Task: estimate the LAK ΔSCF on r2SCAN geometries result for a Ga atom (neighbours O at 1.87, 1.87 and 1.88 Å; H at 1.58 Å; nearest metal Ga at 3.04 Å; 1.58 Å from the defect) at an O vacancy holding one H (charge +1; as H on metal; the missing O was bonded to 2 Ga and 1 Zn; nearest metals Ga at 1.7 Å, Zn at 2.2 Å, Ga at 2.2 Å, Zn at 2.8 Å and Ga at 3.2 Å) in amorphous In-Ga-Zn-O (In:Ga:Zn = 2:3:1) (remark: not checked against measurements; a learned potential made the glass; includes a lasting rearrangement of the glass; without the cell's charged background, about 0.2 eV higher per unit of positive charge).
Answer: E_B(Ga 2p) − ⟨E_B(Ga 2p, defect-free film)⟩ 0.21 eV

Task: estimate the HSE06 ΔSCF on r2SCAN geometries result for a Ga atom (neighbours O at 1.81, 1.83, 1.85 and 1.87 Å; nearest metal Zn at 3.17 Å; 2.56 Å from the defect) at interstitial H (charge +1; as a hydroxyl; nearest metals Ga at 2.4 Å, Zn at 2.5 Å, Ga at 2.6 Å, Zn at 3.1 Å and Zn at 3.1 Å) in amorphous Ga-Zn oxide (Ga:Zn = 1:1) (remark: not checked against measurements; a learned potential made the glass; includes a lasting rearrangement of the glass; without the cell's charged background, about 0.2 eV higher per unit of positive charge).
Answer: E_B(Ga 2p) − ⟨E_B(Ga 2p, defect-free film)⟩ 0.22 eV

Q: What does r2SCAN ΔSCF give for a Ga atom (with a share of the trapped electrons; neighbours O at 1.89, 1.91 and 2.00 Å; nearest metal Ga at 2.46 Å; 2.48 Å from the defect) at interstitial H (charge -1; as a hydroxyl; nearest metals Ga at 2.5 Å, Ga at 2.6 Å, Ga at 3.1 Å, Ga at 3.1 Å and Ga at 3.2 Å) in amorphous Ga2O3 (remark: not checked against measurements; a learned potential made the glass; metals trap two of the electrons; includes a lasting rearrangement of the glass; without the cell's charged background, about 0.2 eV higher per unit of positive charge)?
A: The E_B(Ga 2p) − ⟨E_B(Ga 2p, defect-free film)⟩ is -0.80 eV.

Q: What does LAK ΔSCF on r2SCAN geometries give for a Ga atom (neighbours O at 1.90, 1.95, 1.95 and 2.01 Å; H at 1.59 Å; nearest metal Ga at 2.92 Å; 1.59 Å from the defect) at interstitial H (charge -1; as H on metal; nearest metals Ga at 1.6 Å, Zn at 2.5 Å, Zn at 3.0 Å, Zn at 3.1 Å and Zn at 3.2 Å) in amorphous Ga-Zn-O with Ga:Zn = 2:1 (remark: not checked against measurements; a learned potential made the glass; usually not the lowest form at this charge; without the cell's charged background, about 0.2 eV higher per unit of positive charge)?
A: The E_B(Ga 2p) − ⟨E_B(Ga 2p, defect-free film)⟩ is -0.78 eV.

Task: estimate the HSE06 ΔSCF on r2SCAN geometries result for a Ga atom (neighbours O at 1.82, 1.83, 1.84 and 1.97 Å; nearest metal Ga at 3.07 Å; 2.31 Å from the defect) at interstitial H (charge +1; as a hydroxyl; nearest metals Ga at 2.3 Å, In at 2.6 Å, In at 2.6 Å, Ga at 2.7 Å and Ga at 2.7 Å) in amorphous In-Ga-O with In:Ga = 1:2 (remark: not checked against measurements; a learned potential made the glass; without the cell's charged background, about 0.2 eV higher per unit of positive charge).
Answer: E_B(Ga 2p) − ⟨E_B(Ga 2p, defect-free film)⟩ 0.15 eV

Q: What does HSE06 ΔSCF on r2SCAN geometries give for the N(P)–Te(P) pair in zinc-blende GaP (charge +1, atom: Ga with 1 N at 2.01 Å, 2 P at 2.38 Å and 1 Te at 2.67 Å, 2.0 Å from the defect) (remark: such values missed their lab check, which had only other elements; one k-point can split like atoms by about 0.3 eV)?
A: The Ga 2p core-level binding energy shift from the defect-free crystal is 0.80 eV.

Task: estimate the HSE06 ΔSCF on r2SCAN geometries result for a Ga atom (with a share of the trapped electrons; neighbours O at 1.94, 2.00, 2.05 and 2.10 Å; nearest metal In at 2.64 Å; 1.66 Å from the defect) at an O vacancy with one H 2.9 Å away (charge -1; as H on metal; the missing O was bonded to 1 In, 1 Ga and 2 Zn; the metals nearest to the vacant site are Ga at 1.7 Å, In at 1.9 Å, Zn at 2.2 Å, Zn at 2.3 Å and In at 3.6 Å) in amorphous In-Ga-Zn-O (In:Ga:Zn = 3:2:1) (remark: not checked against measurements; a learned potential made the glass; it may ionize in a larger cell; metals trap two of the electrons, and in HSE06 such forms are almost never as stable as charge +1; without the cell's charged background, about 0.2 eV higher per unit of positive charge).
Answer: E_B(Ga 2p) − ⟨E_B(Ga 2p, defect-free film)⟩ 0.08 eV